First-principles data

Crystal & Symmetry & Case & Functional & Result \\
\hline
GaAgV & P4/nmm & - & PBEsol & ab-plane ρ × λ 9.471 10⁻¹⁶ Ω m²; out-of-plane (c-axis) ρλ product 102.9 10⁻¹⁶ Ω m²; Poisson's ratio (Voigt–Reuss–Hill average) 0.317; aggregate compressional wave velocity V_P 5.000 km s⁻¹; aggregate shear-wave velocity V_S 2.591 km s⁻¹; Debye temperature derived from elastic moduli 351.7 K \\
YScAg2 & P4/mmm & - & r2SCAN+D3(BJ) & ab-plane ρ × λ 11.30 10⁻¹⁶ Ω m²; out-of-plane (c-axis) ρλ product 14.16 10⁻¹⁶ Ω m² \\
NiPdCaP2 & I-4m2 & - & PBEsol & ab-plane ρ × λ 14.50 10⁻¹⁶ Ω m²; out-of-plane (c-axis) ρλ product 9.371 10⁻¹⁶ Ω m²; Poisson's ratio (Voigt–Reuss–Hill average) 0.297; aggregate compressional wave velocity V_P 5.977 km s⁻¹; aggregate shear-wave velocity V_S 3.213 km s⁻¹; Debye temperature derived from elastic moduli 432.1 K \\
AgAuHf & I4mm & - & r2SCAN & ab-plane ρ × λ 24.43 10⁻¹⁶ Ω m²; out-of-plane (c-axis) ρλ product 44.15 10⁻¹⁶ Ω m² \\
HfCuGa2 & P4/mmm & - & r2SCAN & ab-plane ρ × λ 16.38 10⁻¹⁶ Ω m²; out-of-plane (c-axis) ρλ product 11.30 10⁻¹⁶ Ω m² \\
Cu2TiCaGe & I-4m2 & - & PBEsol & ab-plane ρ × λ 18.25 10⁻¹⁶ Ω m²; out-of-plane (c-axis) ρλ product 78.21 10⁻¹⁶ Ω m²; Poisson's ratio (Voigt–Reuss–Hill average) 0.320; aggregate compressional wave velocity V_P 5.061 km s⁻¹; aggregate shear-wave velocity V_S 2.606 km s⁻¹; Debye temperature derived from elastic moduli 337.0 K \\
Zr4AgZn & P4/mmm & - & PBEsol & ab-plane ρ × λ 12.71 10⁻¹⁶ Ω m²; out-of-plane (c-axis) ρλ product 17.68 10⁻¹⁶ Ω m²; Poisson's ratio (Voigt–Reuss–Hill average) 0.347; aggregate compressional wave velocity V_P 4.644 km s⁻¹; aggregate shear-wave velocity V_S 2.249 km s⁻¹; Debye temperature derived from elastic moduli 276.9 K \\
platinum (Pt) & - & uniaxial strain ∥ [111]: +3% & WC & ab-plane ρ × λ 3.458 10⁻¹⁶ Ω m²; out-of-plane (c-axis) ρλ product 4.002 10⁻¹⁶ Ω m² \\
Ti3InGa2 & P4/mmm & - & PBEsol & ab-plane ρ × λ 8.672 10⁻¹⁶ Ω m²; out-of-plane (c-axis) ρλ product 35.44 10⁻¹⁶ Ω m²; Poisson's ratio (Voigt–Reuss–Hill average) 0.259; aggregate compressional wave velocity V_P 5.609 km s⁻¹; aggregate shear-wave velocity V_S 3.198 km s⁻¹; Debye temperature derived from elastic moduli 418.0 K \\
gold (Au) & - & uniaxial strain ∥ [001]: -3% & r2SCAN+SOC & ab-plane ρ × λ 8.401 10⁻¹⁶ Ω m²; out-of-plane (c-axis) ρλ product 8.673 10⁻¹⁶ Ω m² \\
Al3Sr2Ge & R-3m & - & PBEsol & ab-plane ρ × λ 16.47 10⁻¹⁶ Ω m²; out-of-plane (c-axis) ρλ product 17.08 10⁻¹⁶ Ω m²; Poisson's ratio (Voigt–Reuss–Hill average) 0.197; aggregate compressional wave velocity V_P 5.112 km s⁻¹; aggregate shear-wave velocity V_S 3.140 km s⁻¹; Debye temperature derived from elastic moduli 366.4 K \\
CaAgIn & I4/mmm & - & PBEsol & ab-plane ρ × λ 12.39 10⁻¹⁶ Ω m²; out-of-plane (c-axis) ρλ product 104.1 10⁻¹⁶ Ω m²; Poisson's ratio (Voigt–Reuss–Hill average) 0.299; aggregate compressional wave velocity V_P 3.619 km s⁻¹; aggregate shear-wave velocity V_S 1.939 km s⁻¹; Debye temperature derived from elastic moduli 219.5 K \\